Computed values

r²SCAN gives K2CrO7S in P21/c, No. 14 a conduction-band density-of-states effective mass of 14 m_0, an effective conduction band density of states (300 K) of 1.3e+21 cm^-3, an energy separation to the next conduction band of 0.00 eV, a hole density-of-states effective mass of 23 m_0, a valence band effective density of states N_v at 300 K of 2.8e+21 cm^-3 and a VB1–VB2 splitting of 0.00 eV.
r2SCAN+rVV10 predicts that NbFrOBr4 in C2, No. 5 has a conduction-band density-of-states effective mass of 5.2 m_0, an effective conduction band density of states (300 K) of 2.9e+20 cm^-3, an energy separation to the next conduction band of 0.70 eV, a hole mass of 3.1 m_0, a hole density-of-states effective mass of 3.9 m_0 and a valence band effective density of states N_v at 300 K of 1.9e+20 cm^-3.
r2SCAN+rVV10 gives SrNdAuTe3 in Cmcm a conduction-band density-of-states effective mass of 1.1 m_0, an effective conduction band density of states (300 K) of 2.9e+19 cm^-3, an energy separation to the next conduction band of 0.00 eV, a hole mass of 0.46 m_0, a hole density-of-states effective mass of 0.60 m_0 and a valence band effective density of states N_v at 300 K of 1.2e+19 cm^-3.
r²SCAN predicts that CsIn(HPO4)2 in P-1 has a conduction-band density-of-states effective mass of 0.52 m_0, an effective conduction band density of states (300 K) of 9.3e+18 cm^-3, an energy separation to the next conduction band of 1.50 eV, a hole mass of 18 m_0, a hole density-of-states effective mass of 13 m_0 and a valence band effective density of states N_v at 300 K of 1.2e+21 cm^-3.
r²SCAN predicts that Ac4O4Se3 in Amm2, No. 38 has a conduction-band density-of-states effective mass of 0.70 m_0, an effective conduction band density of states (300 K) of 1.5e+19 cm^-3, an energy separation to the next conduction band of 1.48 eV, a hole mass of 0.56 m_0, a hole density-of-states effective mass of 3.8 m_0 and a valence band effective density of states N_v at 300 K of 1.8e+20 cm^-3.
r2SCAN+rVV10 predicts that SrSnTe2 in P4/mmm has a conduction-band density-of-states effective mass of 0.37 m_0, an effective conduction band density of states (300 K) of 5.7e+18 cm^-3, an energy separation to the next conduction band of 0.00 eV, a hole mass of 0.087 m_0, a hole density-of-states effective mass of 0.13 m_0 and a valence band effective density of states N_v at 300 K of 1.2e+18 cm^-3.
r2SCAN+rVV10 predicts that AgYBaTe2Se in C2/m, No. 12 has a conduction-band density-of-states effective mass of 0.84 m_0, an effective conduction band density of states (300 K) of 1.9e+19 cm^-3, an energy separation to the next conduction band of 0.34 eV, a hole mass of 0.49 m_0, a hole density-of-states effective mass of 0.69 m_0 and a valence band effective density of states N_v at 300 K of 1.4e+19 cm^-3.
r2SCAN+U+rVV10 gives CoNaKCl4 in P21/m, No. 11 a conduction-band density-of-states effective mass of 21 m_0, an effective conduction band density of states (300 K) of 2.4e+21 cm^-3, a gap to the next-higher conduction band in the same spin channel of 0.00 eV, a hole mass of 18 m_0, a hole density-of-states effective mass of 13 m_0 and a valence band effective density of states N_v at 300 K of 1.1e+21 cm^-3.